pristine Cu(111) against a methylated amorphous SiO2 model of SiOCH bearing 2.8 Si-CH3 and 1.4 OH groups per nm², initial uptake of tetraisopropoxohafnium with no inhibitor, precursor at 10 Pa by transition-state theory on rev-vdW-DF2//r2SCAN+rVV10 (no better than guessing on published processes) (remark: this method missed its lab check on sticking probabilities; first steps on ideal surfaces, not a film's selectivity; one patch of a glass that a learned potential made; the limits are for a further step that takes 1 s or no time; the slab may have a lower form; this approach missed its lab check on selectivity; uptake on Cu(111) may be too high) -> lower limit of log_10[R_uptake(Cu(111))/R_uptake(SiOCH)] at 150 °C -1.2, lower limit of log_10[R_uptake(Cu(111))/R_uptake(SiOCH)] at 250 °C -2.3, lower limit of log_10[R_uptake(Cu(111))/R_uptake(SiOCH)] at 350 °C -2.2